Computed values

MS2 gives Cs2PdPt2Se4 (Fmmm) (remark: doubtful: it includes the strain energy of another functional's geometry) an energy of mixing from Cs2Pt3Se4 and Cs2Pd3Se4 in the Fmmm structure of -3.615 meV/atom.